According to r2SCAN+rVV10, a shorted MIM capacitor with a wurtzite AlN(0001) dielectric and Al(111) electrodes (8 cation planes thick, fcc Al strained to fit the film, abrupt single-domain model, polarized from bottom to top, with one N vacancy in the layer of cation plane 2 from the bottom, one per 58 Å², neutral cell, planes counted from the interface that the polarization points away from) (remark: not checked against measurements; an electrode reconstructed) has an out-of-plane polar cation-anion offset in cation plane 7 of 0.60 Å and an out-of-plane polar cation-anion offset in cation plane 8 of 0.64 Å.